DFT results

When MoWAg2CuAl3 (space group Pm) (2 + 2 superlattice) is calculated with DFT-r2SCAN (remark: doubtful: the average over energy may be far from the value at the Fermi level itself, and can even change the other way), the electronic density of states near the Fermi level (within about 0.4 eV) is 0.550 states/eV per atom.

When intermetallic Pd2AgZn (space group P4/mmm, tetragonal) is calculated with DFT-r2SCAN, the electronic density of states near the Fermi level (within about 0.4 eV) is 0.232 states/eV per atom.

We ran DFT-HSE06 on HfFeIr2Co2AlGa (space group Pm, monoclinic) ((2,2) superlattice) and found that its electronic density of states near the Fermi level (within about 0.4 eV) is 0.151 states/eV per atom, its spin polarization around the Fermi energy is 93.44 % and its maximum local spin moment is 3.451 μB.

When intermetallic CrIr3 (space group Pm-3m, cubic) is calculated with DFT (LDA), the electronic density of states near the Fermi level (within about 0.4 eV) is 0.785 states/eV per atom, the spin polarization around the Fermi energy is 28.18 %, the maximum local spin moment is 1.242 μB, the magnetocrystalline anisotropy energy (positive for an easy axis) is 0.000 meV atom⁻¹, the MCA energy density (+ easy axis, − easy plane) is 0.000 MJ/m³ and the orbital moment m_orb of the most strongly magnetic element is 0.036 μB.

When ordered Hf0.5Zr0.5Ni2Si2 (space group Cmme, orthorhombic) ((2,2) superlattice) is calculated with optPBE-vdW, the electronic density of states near the Fermi level (within about 0.4 eV) is 0.588 states/eV per atom.

When the lanthanum aluminum iron oxide La2AlFeO6 (space group Fm-3m, cubic) ((1,1) superlattice) is calculated with PBEsol+SOC (remark: doubtful: the run may have ended in a false, metastable or unconverged electronic or spin state), the electronic density of states near the Fermi level (within about 0.4 eV) is 0.511 states/eV per atom, the maximum local spin moment is 2.891 μB and the maximum absolute local orbital moment is 0.097 μB.

We ran WC on Ca2LaGeN (space group P4/mmm, tetragonal) and found that its electronic density of states near the Fermi level (within about 0.4 eV) is 0.098 states/eV per atom.

We ran WC on NbPt2 (space group Immm) and found that its electronic density of states near the Fermi level (within about 0.4 eV) is 0.571 states/eV per atom.

When ordered TiPdSi0.5Ge0.5 (space group Pmn21, orthorhombic) is calculated with v2-sregTM (remark: doubtful: the average over energy may be far from the value at the Fermi level itself, and can even change the other way), the electronic density of states near the Fermi level (within about 0.4 eV) is 0.450 states/eV per atom.

We ran rSCAN on cubic BaNbO3 and found that its electronic density of states near the Fermi level (within about 0.4 eV) is 0.253 states/eV per atom.

When intermetallic Ba4Pt2AuZn (space group P-6m2, hexagonal) is calculated with DFT-PBEsol, the electronic density of states near the Fermi level (within about 0.4 eV) is 0.751 states/eV per atom.

We ran DFT-PBEsol on the strontium nickel ruthenium germanide SrNiRuGe2 (space group I-4m2, tetragonal) and found that its electronic density of states near the Fermi level (within about 0.4 eV) is 0.449 states/eV per atom.

When intermetallic PdAu4 (space group Immm, orthorhombic) is calculated with DFT-HSE06, the electronic density of states near the Fermi level (within about 0.4 eV) is 0.237 states/eV per atom.

We ran DFT-r2SCAN on Al2SbAs (space group P-6m2) (3 + 3 superlattice) and found that its electronic density of states near the Fermi level (within about 0.4 eV) is 0.294 states/eV per atom.

We ran DFT-HSE06 on zinc-blende GaBi (space group F-43m, cubic) and found that its electronic density of states near the Fermi level (within about 0.4 eV) is 0.054 states/eV per atom.

We ran rev-vdW-DF2 on γ′-Cu3Al and found that its electronic density of states near the Fermi level (within about 0.4 eV) is 0.305 states/eV per atom.